{"formula": "Co₂NiCu₃Al₆", "sg": "#8", "xc": "BEEF-vdW", "remark": "doubtful", "largest spin moment on one atom [μB]": 0.281}
{"formula": "GeSe", "sg": "#44", "case": "(010) surface, thickness t = 15.8 Å", "xc": "HSE", "surface energy [J/m²]": 0.2}
{"formula": "NbFe4Pt5", "sg": "P4/mmm", "case": "(101) surface, 10.8 Å film", "xc": "MGGAC", "work function [eV]": 4.6}
{"formula": "ZrTaNb₄N₆", "sg": "#156", "case": "point defect Va_Nb⁰ (site 2 of 4), supercell of 48 atoms", "xc": "GGA-PBEsol", "density of states within about 0.4 eV of the Fermi level [states/eV per atom]": 0.290}